compound, symmetry, system, functional, result
SnCsCl2Br, P4/mmm, (001)-plane biaxial strain: +3%, SCAN, "energy relative to the unstrained cell 11.33 meV/atom; mean in-plane stress, positive in tension 1.645 GPa"
K2PNO6, Pm, -, HSE06@PBE, calculated smallest direct gap 5.170 eV